Benchmark for KMgCl3 (Pnma)

Density. Calculations give 2.34 g/cm³ with r²SCAN and 2.39 g/cm³ with r2SCAN+rVV10. Experiment gives 2.34 g/cm³ (orthorhombic perovskite, single crystal, direct density measurement).